- Zr8Si (I4/mmm): r²SCAN average net Bader charge per Zr atom 0.23 e, average net Bader charge per Si atom -1.81 e
- V$_{2}$Mn$_{3}$Al$_{3}$ (Immm): r²SCAN average net Bader charge per V atom 0.36 e, average net Bader charge per Mn atom -0.71 e, average net Bader charge per Al atom 0.47 e